First-principles data

a tunnelling model on HSE06 + spin-orbit coupling gives the Si/amorphous Ti0.50Si0.50 interface (sample 11) with S in place of Si at site 3 of layer 1 (neighboring atoms: 6 Ti and 2 Si) a log10 of the contact resistivity in Ω cm² of -8.82.